Calculated properties

| Compound | System | Theory | Remark | Result |
|---|---|---|---|---|
| Rh ad-cluster of 3 atoms on a freestanding MoS2 sheet one layer thick, lacking one in 16 of its top S atoms | lowest-energy structure found, unreacted with the surface | rev-vdW-DF2 | the same calculation in r2SCAN+rVV10 missed its lab check; each separated part has a vacancy of its own | −E_form per atom of the adsorbed cluster, relative to isolated adatoms (positive = stable) -0.36 eV; E_detach (one atom to an isolated adatom) -0.09 eV |
| a 2-atom Ti cluster on bare TiN(111), ending in Ti | lowest form found, unreacted with the surface | DFT (PBEsol) | the same calculation in r2SCAN+rVV10 missed its lab check; the slab's magnetism may be an artefact | −E_form per atom of the adsorbed cluster, relative to isolated adatoms (positive = stable) 0.23 eV; E_detach (one atom to an isolated adatom) 0.47 eV; E_f/atom, referenced to the bulk metal 0.64 eV; binding energy per atom relative to free atoms (positive = bound) 5.18 eV |
| a 4-atom Mo cluster on bare ZrN(100) | lowest form found, unreacted with the surface | DFT (PBEsol) | the same calculation in r2SCAN+rVV10 missed its lab check | −E_form per atom of the adsorbed cluster, relative to isolated adatoms (positive = stable) 1.65 eV; E_detach (one atom to an isolated adatom) 3.03 eV; E_f/atom, referenced to the bulk metal 1.85 eV; binding energy per atom relative to free atoms (positive = bound) 5.27 eV; energy to split into supported clusters of 2 and 2 atoms 2.70 eV |
| 6-atom Ru cluster on the β-Si3N4(10-10) surface terminated by 4.5 NH2 and 4.5 NH per nm² | lowest-energy structure found, unreacted with the surface | HSE06+D3(BJ)//r2SCAN+rVV10 | the same calculation in r2SCAN+rVV10 missed its lab check; may include a change of the surface itself; rests on an intact structure that is metastable against reacting with the surface | −E_form per atom of the adsorbed cluster, relative to isolated adatoms (positive = stable) 1.97 eV |